DFT results

r2SCAN gives the hcp Os (31-41) twin boundary (remark: this method missed its lab check) a grain boundary energy of 2.504 J/m² and an excess volume per area of 0.35 Å. RPBE predicts that the Σ13 (31-40)[0001] symmetric tilt grain boundary in AlB2-type TiB2 (remark: not checked against measurements) has a grain boundary energy of 2.651 J/m². r2SCAN predicts that the Σ5 (210)[001] symmetric tilt grain boundary in fluorite CoSi2 (remark: not checked against measurements; a lower structure may exist) has a grain boundary energy of 0.944 J/m² and an excess volume per area of -0.14 Å. PBEsol gives the (11-28) twin boundary in WC-type TaN (remark: not checked against measurements) a grain boundary energy of 2.801 J/m². HSE06 predicts that the Σ3 (55-7)/(-1-13)[1-10] asymmetric tilt grain boundary in diamond-cubic C (remark: not checked against measurements; a lower structure may exist; may depend on the cell's size) has a grain boundary energy of 2.574 J/m². r2SCAN gives the (30-31) twin boundary of MoP with the WC structure (remark: not checked against measurements) a grain boundary energy of 1.499 J/m² and an excess volume per area of 0.30 Å. r2SCAN predicts that the (112) twin boundary in β-Ga2O3 (remark: not checked against measurements) has a grain boundary energy of 1.404 J/m² and an excess volume per area of 0.45 Å. PBEsol gives the Σ3 (110) twist grain boundary in bcc Fe (remark: the same calculation in r2SCAN missed its lab check) a grain boundary energy of 0.601 J/m². r2SCAN predicts that the Σ3 (44-5)/(-2-27)[1-10] asymmetric tilt grain boundary in fcc Al (remark: this method missed its lab check) has a grain boundary energy of 0.516 J/m² and an excess volume per area of 0.31 Å. r2SCAN gives the Σ17 (410)[001] symmetric tilt grain boundary in rock-salt ZrN (remark: not checked against measurements) a grain boundary energy of 2.246 J/m² and an excess volume per area of 1.19 Å. RPBE gives a Σ = 13, (320)[001] symmetrical tilt boundary in f.c.c. Ag (remark: the same calculation in r2SCAN missed its lab check) a grain boundary energy of 0.389 J/m². r2SCAN gives the non-symmetric 56° GB on (-7 -3 2)_1/(-3 -1 6)_2 in the θ phase of CuAl2 (remark: not checked against measurements) a grain boundary energy of 0.41 J/m². PBEsol gives the Σ5 (001) twist grain boundary in fcc Cu (remark: the same calculation in r2SCAN missed its lab check) a grain boundary energy of 0.859 J/m². r2SCAN predicts that the Σ29 (423)[11-2] symmetric tilt grain boundary in fcc Ir (remark: this method missed its lab check) has a grain boundary energy of 1.584 J/m² and an excess volume per area of 0.31 Å. RPBE predicts that the Σ3 (110) twist grain boundary in CsCl-type IrAl (remark: not checked against measurements) has a grain boundary energy of 0.592 J/m². r2SCAN predicts that the asymmetric 25.3° tilt grain boundary about [0001], (1 -1 0 0)/(7 -4 -3 0) in hcp Ru (remark: not checked against measurements) has a grain boundary energy of 2.05 J/m². r2SCAN predicts that the (102) symmetric tilt boundary about the [010] axis in β-phase Sn (remark: this method missed its lab check; r2SCAN puts another bulk phase lower; a lower structure may exist; may depend on the cell's size; sensitive to the k-points) has a grain boundary energy of 0.225 J/m² and an excess volume per area of 0.38 Å. r2SCAN gives the (10-14)[1-210] symmetric tilt grain boundary in hcp Hf (remark: this method missed its lab check) a grain boundary energy of 0.87 J/m² and an excess volume per area of 0.14 Å. r2SCAN gives the asymmetric 41.0° grain boundary (1 -11 7)/(3 -3 1) (Σ57) in bcc Mo (remark: not checked against measurements) a grain boundary energy of 2.3 J/m². PBEsol predicts that the (101) twin in C54 TiSi2 (with a the shortest axis and c the longest) (remark: not checked against measurements) has a grain boundary energy of 0.294 J/m². PBEsol predicts that the Σ33 (441)[1-10] symmetric tilt grain boundary in rock-salt TiN (remark: not checked against measurements) has a grain boundary energy of 2.386 J/m². PBEsol gives the Σ21 (4-21)[11-2] symmetric tilt grain boundary in diamond-cubic Ge (remark: not checked against measurements) a grain boundary energy of 0.567 J/m². r2SCAN predicts that the (-211) twin boundary in the monoclinic phase of HfO2 (remark: not checked against measurements) has a grain boundary energy of 1.454 J/m² and an excess volume per area of 0.30 Å. r2SCAN gives the Σ11 (77-1)/(-5-57)[1-10] asymmetric tilt grain boundary in diamond-cubic Si (remark: not checked against measurements; a lower structure may exist; may depend on the cell's size) a grain boundary energy of 0.596 J/m² and an excess volume per area of 0.08 Å. r2SCAN predicts that the (10-16) symmetric tilt grain boundary about the [1-210] axis in hcp Re (remark: this method missed its lab check; may depend on the cell's size) has a grain boundary energy of 1.602 J/m² and an excess volume per area of 0.12 Å. RPBE predicts that the RuAl grain boundary (CsCl prototype, asymmetric tilt, rotation axis [110], rotation angle 90.0°, GB planes (-1 1 0)/(0 0 -1)) (remark: not checked against measurements) has a grain boundary energy of 1.41 J/m². RPBE gives the Σ5 (210) twin boundary in B20 CoSi (remark: not checked against measurements) a grain boundary energy of 0.907 J/m². r2SCAN predicts that the (10-11) twin boundary in corundum Al2O3 (remark: not checked against measurements; a lower structure may exist) has a grain boundary energy of 1.222 J/m² and an excess volume per area of 0.10 Å. r2SCAN gives the Σ67 (337)[1-10] symmetric tilt grain boundary in rock-salt TaC (remark: not checked against measurements) a grain boundary energy of 2.389 J/m² and an excess volume per area of 0.38 Å. RPBE gives the asymmetric 56.4° tilt grain boundary about [111], (-5 9 -4)/(-18 7 11) in fcc Rh (remark: not checked against measurements; may depend on the cell's size) a grain boundary energy of 1.16 J/m². RPBE gives the (10-12) symmetric tilt boundary about the [1-210] axis in hexagonal close-packed Ti (remark: the same calculation in r2SCAN missed its lab check) a grain boundary energy of 0.332 J/m². HSE06 gives the (-101) twin boundary in the monoclinic phase of ZrO2 (remark: not checked against measurements) a grain boundary energy of 0.682 J/m².